At the HSE level, OsSeI (space group P2$_{1}$/c) shows a theoretical smallest direct gap of 0.55 eV.
At the r2SCAN+rVV10 level, CrMnTe$_{2}$I (space group Pnma) shows a theoretical smallest direct gap of 0.49 eV.
At the r2SCAN+D3 level, CuMgO4H4 (space group #6) shows a ΔH$_{f}$ of -1.34 eV atom⁻¹.
At the r2SCAN+U fit to orders level, KVS$_{2}$O$_{8}$ (space group R$\bar{3}$) shows a spin-wave bandwidth from exchange constants fitted to magnetic orderings of 2 meV and a Curie-Weiss temperature from energy mapping of 4 K.
According to r²SCAN, BiTl$_{2}$F$_{5}$ (space group Cmcm) has a ΔH$_{f}$ of -2.23 eV atom⁻¹.
According to r²SCAN, Ni$_{7}$Mo$_{2}$Ta$_{10}$ (space group Cmmm) has a ΔH$_{f}$ of -0.22 eV atom⁻¹.
According to r²SCAN, Hf2ReFe (space group Fm-3m) has a V/N of 16.9 Å3/atom.
According to r²SCAN, Al$_{4}$NiY$_{2}$Ge$_{2}$ (space group I4/mmm) has a ΔH$_{f}$ of -0.69 eV atom⁻¹.
At the r2SCAN+rVV10 level, CrBr$_{2}$ (space group C2/m) shows a V/N of 26.4 Å3/atom.
According to r²SCAN, double perovskite CuSr$_{2}$TeO$_{6}$ has a density ρ of 6.12 g/cm^3, an E$_{hull}$ (compound itself excluded from the hull) of -3 meV/atom and an E$_{coh}$ of 4.71 eV atom⁻¹.
According to HSE, Bi$_{2}$TlRbO$_{4}$ (space group P1) has a theoretical energy band gap of 2.80 eV.
According to r2SCAN+U+rVV10, FeRb$_{4}$SbCl$_{12}$ (space group P4/mmm) has a ΔH$_{f}$ of -1.60 eV atom⁻¹.
According to r2SCAN+rVV10, In$_{2}$CdS$_{4}$ (space group I$\bar{4}$) has a ΔH$_{f}$ of -0.76 eV atom⁻¹.
At the r²SCAN level, Al$_{2}$Pt$_{3}$Ti$_{3}$ (space group R$\bar{3}$m) shows a total magnetic moment per atom of 0.32 Bohr magnetons per atom.
According to r²SCAN, GaAuLi$_{2}$ (space group F$\bar{4}$3m) has a total magnetic moment per atom of 0.00 Bohr magnetons per atom.
At the r²SCAN level, ThCe (space group P4/nmm) shows a total magnetic moment per atom of 0.00 Bohr magnetons per atom.